DFT results

When Bi4CuPd3Sr2 (P-4m2) (-1.6% uniaxial strain along [100]) is calculated with r²SCAN, the theoretical bandgap energy is 0.0 eV.
We ran DFT-LDA on AlGa3BSb5 (R3m) and found that its formation enthalpy is 0.1 eV/atom.
We ran r²SCAN on ordered Ga0.8Al0.2As (I-4) (+1.5% biaxial strain in the (001) plane, other dimensions held) and found that its wavenumber of the lowest-lying optical phonon at the Brillouin zone centre (negative if imaginary) is 94.44 1/cm.
We ran HSE03 on KLiCrO4 (I-4) (+2% biaxial strain in the (001) plane) (remark: doubtful) and found that its directionally averaged hole effective mass (harmonic mean) is 6.353 m_0.